formula & case & theory & remark & quadrupole coupling C_Q of ¹⁷O [MHz] \\
\hline
InGaZnO$_{4}$ in a low-density amorphous state at 5.24 g/cm³ & O atom (bonded to 1 In, 1 Ga and 1 Zn; to 1 In, 1 Ga and 2 Zn without the defect; 2.75 Å from the defect) at an O vacancy holding one H (charge -1; as H on metal; the missing O was bonded to 1 In, 2 Ga and 1 Zn; nearest metals Zn at 1.6 Å, In at 2.0 Å, Ga at 2.3 Å, In at 3.2 Å and Ga at 3.4 Å) & LAK on r²SCAN geometries & such values missed their lab check; a learned potential made the glass; it may ionize in a larger cell; metals trap two of the electrons, and in HSE06 such forms are almost never as stable as charge +1 & 4.92 \\